Q: What does r2SCAN+rVV10//rev-vdW-DF2 give for SiH2Cl2(ads) → SiH2Cl(ads) + Cl(ads) on TaSi2(10-12) (Si termination, Br precoverage 7.9 nm⁻²) (1.53 nm² cell) (remark: not checked against measurements; the surface itself rearranges; an adsorbed state may be short-lived; it may split as it lands; the layer rearranges into a lower form than its reference; the layer rearranges into a higher form than its reference, and a lower one may exist; the layer has a lower arrangement that the search missed; may include a further rebuilding of the surface)?
A: The reaction energy with each species adsorbed separately is 0.83 eV.

Q: What does r2SCAN with semicore states give for a Ga atom (bonded to 4 O at 1.82 to 1.87 Å) (the lower in coupling of 2 such) in amorphous In-Ga-O with In:Ga = 1:5 (defect-free, quenched sample 3) (remark: such values missed their lab check; a learned potential made the glass; the sign means little, as η is near 1)?
A: The quadrupole interaction constant C_Q of the ⁷¹Ga nucleus is -16.8 MHz.

Q: What does HSE06 on r2SCAN+rVV10 geometries give for Pca2₁ HfO2 with Sc on 12.5% and W on 6.25% of the cation sites (stress-free, one quasi-random Hf26Sc4W2O64 cell, uniform polarization reversal through the tetragonal structure) (remark: the tetragonal structure is distorted)?
A: The calculated electronic band gap (at the transition state) is 4.06 eV.

Task: estimate the RPBE ΔSCF on r2SCAN+rVV10 geometries result for a surface Ni atom (bonded to H and 9 Ni; level with the adsorbate-free surface's top heavy atom; one of 2 alike) beside reacted EtSH (split into C2H5S (on Ni) and H (on Ni)) on bare Ni(111) surface (coverage 1.20 per nm²) (remark: its lab check passed, but had no case like this; its calibration, in a metal, may not carry over; other products may be lower; about the mean of a spin-split line).
Answer: Ni 2p3/2 core-level binding energy relative to EF (calibrated against one experimental peak) 851.89 eV